First-principles data

At the HSE06 level, substitutional N at the O site in amorphous InGaZnO4 (at an O site originally bonded to Ga at 1.86 Å, Zn at 1.97 Å, In at 2.21 Å, Fermi level at the conduction band minimum, against ½N2 and ½O2) (remark: a learned potential made the glass; not checked against measurements, and a related check on crystals missed; a single hole may be bound too weakly; one site in one model) shows a formation energy of the defect in the 0 charge state of 4.77 eV.